We ran r²SCAN with semicore states on an O atom (bonded to 2 Ga and 1 Zn at 1.82 to 1.96 Å) in amorphous In-Ga-Zn oxide (In:Ga:Zn = 1:3:2) (defect-free, quenched sample 7) (remark: such values missed their lab check; a learned potential made the glass) and found that its ¹⁷O C_Q is 5.79 MHz.

When the reaction cyclo[CH2CH2CHCHCH]* → CpH* + H* on Ni-terminated δ-Ni2Si(100) (axes b < a < c) is calculated with RPBE//rev-vdW-DF2 (remark: not checked against measurements), the reaction energy relative to isolated adsorbed species, without coadsorbate interactions is -0.23 eV.

We ran PBEsol on the polar Pca2₁ phase of ZrO₂ with 6.25 cat.% Ca and compensating vacancies on 3.12% of O sites (stress-free, one quasi-random Zr30Ca2O62 cell) (remark: not checked against measurements; the polar phase is strongly distorted) and found that its average high-frequency dielectric constant ε∞ is 5.37.

When the reaction HMe-amd* → Me-amd* + H* on Ir(111) (HMe-amd: N,N'-dimethylacetamidine, Me-amd: N,N'-dimethylacetamidinate) is calculated with rev-vdW-DF2 (remark: this method missed its lab check), the reaction barrier measured from the adsorbed reactant is 0.64 eV and the apparent activation energy relative to the gas-phase reactant is -1.60 eV.

We ran r²SCAN+rVV10//rev-vdW-DF2 on the reaction Ru(tmm)* → Ru(CH2C(CH)CH2)* + H* on Ru(0001) precovered with 11.8 O per nm² (1.02 nm² cell, tmm: trimethylenemethane) (remark: this method puts whole depositions too far uphill) and found that its reaction energy relative to isolated adsorbed species, without coadsorbate interactions is 0.93 eV.

When one Sn atom on defect-free freestanding single-layer GaSe is calculated with RPBE on r²SCAN+rVV10 geometries (remark: the same calculation in r2SCAN+rVV10 missed its lab check), the binding strength at the deepest site, measured from the isolated atom (positive if bound) is 0.41 eV.

When H2 adsorbed on methylated amorphous SiO2 (a model of SiOCH), with 2.8 Si-CH3 and 1.4 OH per nm², carrying the product of Ru(chd)(CO)3 → Ru(chd)(CO)2* + CO (1.45 nm² cell) is calculated with transition-state theory on optB88-vdW//r²SCAN+rVV10 (remark: not checked against measurements; one patch of a glass that a learned potential made; the slab may have a lower form), the Arrhenius E_des for intact molecular desorption at 250 °C is 0.03 eV, the log10[k_des,mol (s⁻¹)] at 150 °C is 11.8, the log10[k_des,mol (s⁻¹)] at 250 °C is 11.9, the log10[k_des,mol (s⁻¹)] at 350 °C is 11.9 and the log10[k_des,mol (s⁻¹)] at 450 °C is 11.9.

When a divacancy (V2) in cubic diamond (C) (in its lowest form at each charge) is calculated with HSE06 (remark: the spin is unsure; it may have changed its form), the charge transition level ε(0/-1) relative to the VBM at -2% biaxial strain in the (001) plane, most favorable defect orientation is 2.411 eV.

When the reaction Ni(acac)2(g) + Si2H6(g) → NiSi2(s) + 2 CH3C(O)CHCCH2(g) + 2 H2(g) + 2 H2O(g) (acac: acetylacetonate) is calculated with optB88-vdW//rev-vdW-DF2 (remark: this method missed its lab check, putting depositions too far uphill), the electronic energy of reaction is 2.26 eV, the reaction free energy at 200 °C with each gas at 1 bar is -0.82 eV, the reaction free energy at 300 °C with each gas at 1 bar is -1.42 eV and the reaction free energy at 400 °C with each gas at 1 bar is -2.02 eV.

When monoclinic (P21/c) ZrO2 with Ge on 9.38% of the cation sites (stress-free, one quasi-random Zr29Ge3O64 cell) is calculated with PBEsol (remark: not checked against measurements; the polar phase is strongly distorted), the energy referenced to the polar Pca21 structure is -39.8 meV per formula unit.

When an ordered monolayer of the thiol C12H23F3S (R-SH → RS* + H*, R = 12,12,12-trifluorododecyl, H* on a surface anion) on unmodified Cu₂O (111) surface (3.23 molecules per nm², 1 per cell) is calculated with BEEF-vdW on rev-vdW-DF2 geometries (remark: this kind of calculation missed its lab check; such changes were mostly too negative; a non-stoichiometric surface may be more stable; includes a rearrangement of the surface), the work function change upon coating (vacuum level shift, no band bending) is -0.41 eV.

We ran HISS on a defect pair of the F interstitial and a Ge vacancy in diamond-cubic Ge (net spin 0 μB at charge +1 and 1 μB at charge 0) and found that its ΔQ (+1/0) is 3.95 amu^½ Å and its largest atom displacement on changing charge state, +1/0 is 0.40 Å.

When a 4-atom Pt cluster on hydroxylated α-Al2O3(0001), with 15.3 bridging OH per nm² (lowest form found, unreacted with the surface) is calculated with HSE06+D3(BJ)//r²SCAN+rVV10 (remark: the same calculation in r2SCAN+rVV10 missed its lab check), the per-atom dissociation energy of the supported cluster into isolated adatoms is 1.38 eV, the cluster binding energy per atom with respect to atoms in vacuum (> 0 if bound) is 3.17 eV and the E_2 + E_2 − EN (adsorbed clusters, N the total number of atoms) is 2.82 eV.

We ran B2GP-PLYP-D3(BJ)//ωB97X-D3(BJ) on gaseous InMe3(OMe2) (name: (dimethyl ether)trimethylindium) (remark: not checked against measurements) and found that its IE_v is 8.42 eV and its IE_ad is 7.33 eV.

When random vacancies on the Si sublattice of Ru₂Si (ruthenium silicide) [Pnma] (6.2 per 100 lattice sites, or 19% of the Si sites) is calculated with PBEsol (remark: many defects may have changed form on relaxing; a cell changed shape, which a film might not allow; not fully relaxed), the crystallographic density Dx is 10.0 g/cc and the volume change relative to the perfect crystal with the same number of lattice sites (uncertainty at least 0.5 percentage points) is -3.3 %.

We ran r²SCAN+rVV10 on a substrate-free Hf₀.₅Zr₀.₅O₂ film 6 cation layers thick, cut parallel to the (101) plane of the tetragonal P42/nmc crystal (indexed on a 3.6 × 3.6 × 5.2 Å cell, Hf and Zr in alternate planes, bare, doped with 1 La for Hf and 1 interstitial H per 45 Å² cell, dopants in the outermost cation layer) (remark: this method missed its lab check; the doped film is only metastable with the dopants in the middle) and found that its E_seg vs. slab center (negative favors segregation) is -2.703 eV per La.